formula; space group; case; theory; remark; result; experiment
Y₄PdZn₂Al intermetallic; No. 166; -; HSE06; doubtful: it includes the strain energy of another functional's geometry; enthalpy of formation -0.6 eV per atom; -
La2ScIr4Ga3; C222; Sr substituting for La, 1 in 6; MACE-MPA-0 (machine-learned potential); -; ΔE_sub 0.8 eV; -
LaAuCu₄ intermetallic; No. 216; neutral Cu-on-Au antisite, 24-atom supercell, elemental reference states; LDA; doubtful: it includes the strain energy of another functional's geometry; E_form 1.2 eV; -
Mg2Cu3Zn; P63/mmc; neutral Mg-on-Zn antisite, 36-atom cell; r2SCAN; -; DOS within ~0.4 eV of EF 0.327 states/eV per atom; -
WPd₂ intermetallic; No. 71; neutral Pd vacancy defect, Pd-rich limit, 27-atom supercell; PBEsol; -; E_form 2.8 eV; -
TiCrIrZn intermetallic; No. 216; (1 1 0) face, 8.5 Å thick layer; r2SCAN; doubtful; "DOS within ~0.2 eV of EF 0.619 states/eV per atom; spin polarization ratio near the Fermi energy 4.42 %; highest spin moment of any atom 3.602 μB"; -
wurtz-stannite Cu₂CdSiS₄; -; Cu-site Zn, sublattice concentration 1/8; PBEsol; -; "theoretical largest eigenvalue gap in the neighborhood of the Fermi level 0.975 eV; theoretical E_LUMO − E_HOMO 0.000 eV"; undoped Cu2CdSiS4 (wurtz-stannite, Pmn21): band gap = 2.45 eV (300 K, indirect)
Hg3Zn5S5Se3; P3m1; Br substituting for Se (next to 4 Hg), 1 in 9; r2SCAN; doubtful: the moment doesn't fit the electron count, so bands are partly filled on this k-mesh; "total spin magnetic moment of the cell 0.556 μB; highest spin moment of any atom 0.027 μB"; -
Hf2AsP; R3m; (11-20) surface, 7.3 Å film; mBEEF; -; DOS within ~0.2 eV of EF 0.424 states/eV per atom; -
TaGaOCl₄; No. 5; -; HSE06; -; "theoretical minimum direct band gap 3.154 eV; hole effective mass mh* harmonically averaged over directions 0.775 m_0"; -
Pt₂SnBi intermetallic; No. 59; (0 0 1) face, 14.8 Å thick layer; PET-OMAD-S (machine-learned potential); -; surface energy γ 0.6 J m⁻²; -
La₅Co₂Ge (lanthanum cobalt germanide); No. 69; -; PBEsol; -; DOS within ~0.4 eV of EF 0.937 states/eV per atom; -